r²SCAN gives Mg2Pt3Ga2 (R-3m) a unit-cell edge length a of 4.322 Å and a c of 21.30 Å.
MS1 gives a (0 1 0) slab of B3PAsSb (Cm) (8.5 Å film) an electron affinity (EA) of 4.6 eV.